## BiIrO4 (P2_1/c, No. 14), (10-1) face, Bi-terminated, with IrO beneath
r2SCAN meta-GGA results
displacement of surface bismuth atoms away from the middle of the slab: -0.25 angstrom

## YBO2Se (Cmc2_1, No. 36), (100) face, YBO2Se-terminated, with YBO2Se beneath
r2SCAN meta-GGA results
displacement of surface yttrium atoms away from the middle of the slab: -0.13 angstrom
displacement of surface boron atoms away from the middle of the slab: 0.20 angstrom
displacement of surface selenium atoms away from the middle of the slab: 0.00 angstrom

## YBiO3 (Pnma, No. 62), (010) face, terminated by a half layer of BiO, with O beneath
r2SCAN meta-GGA results
displacement of surface bismuth atoms away from the middle of the slab: 0.14 angstrom
displacement of surface oxygen atoms away from the middle of the slab: -0.30 angstrom

## BaZrGeO5 (C2/c, No. 15), (130) face, terminated by 2 O, with O beneath
r2SCAN meta-GGA results
displacement of surface oxygen atoms away from the middle of the slab: -0.24 angstrom

## B1 RbF, (210) face, RbF-terminated, with RbF beneath
r2SCAN meta-GGA results
displacement of surface rubidium atoms away from the middle of the slab: -0.04 angstrom
displacement of surface fluorine atoms away from the middle of the slab: -0.11 angstrom

## BiNbO4 (C2/c, No. 15), (11-1) face, terminated by O (out of BiO), with Bi (out of BiO) and O beneath
r2SCAN meta-GGA results
displacement of surface oxygen atoms away from the middle of the slab: -0.10 angstrom

## MgPtNbO6 (P4_2nm, No. 102), (100) face, terminated by 3 O, with MgPtNb beneath
r2SCAN meta-GGA results
displacement of surface oxygen atoms away from the middle of the slab: 0.08 angstrom

## SrFeF5 (P2_1/c, No. 14), (001) face, F-terminated, with F and F beneath
r2SCAN+U results
displacement of surface fluorine atoms away from the middle of the slab: -0.01 angstrom

## Tl2HfSe3 (P2_1/m, No. 11), (10-1) face, Tl-terminated, with Se beneath
r2SCAN+rVV10 results
displacement of surface thallium atoms away from the middle of the slab: -0.24 angstrom

## W3Fe3N (Fd-3m), (100) surface, ending in half a plane of Fe2N2 over 2 Fe
r2SCAN meta-GGA results
displacement of surface iron atoms away from the middle of the slab: -0.13 angstrom
displacement of surface nitrogen atoms away from the middle of the slab: -0.34 angstrom

## VTe2 (C2/m, No. 12), (001) face, Te-terminated, with V beneath
r2SCAN+rVV10 results
displacement of surface tellurium atoms away from the middle of the slab: 0.09 angstrom

## CuTiF6 (P-1, No. 2), (010) face, F-terminated, with 2 F beneath
r2SCAN meta-GGA results
displacement of surface fluorine atoms away from the middle of the slab: -0.01 angstrom

## Ba2Bi2O2S3 (C2/m, No. 12), (010) face, Ba2Bi2O2S3-terminated, with Ba2Bi2O2S3 beneath
r2SCAN+rVV10 results
displacement of surface bismuth atoms away from the middle of the slab: -0.17 angstrom
displacement of surface oxygen atoms away from the middle of the slab: 0.08 angstrom
displacement of surface barium atoms away from the middle of the slab: 0.04 angstrom

## ilmenite-type LiNbO3 (R-3, No. 148), (10-14) face, O-terminated, with 2 O beneath
r2SCAN meta-GGA results
displacement of surface oxygen atoms away from the middle of the slab: -0.06 angstrom

## BeZnGe2As4 (I-42m, No. 121), (101) face, terminated by a half layer of Zn, with As beneath
r2SCAN meta-GGA results
displacement of surface zinc atoms away from the middle of the slab: -0.76 angstrom

## Ba4Sn2O (P21/m), (010) surface, ending in half a plane of Ba over Ba2Sn2O and 2 Ba
r2SCAN meta-GGA results
displacement of surface barium atoms away from the middle of the slab: -0.28 angstrom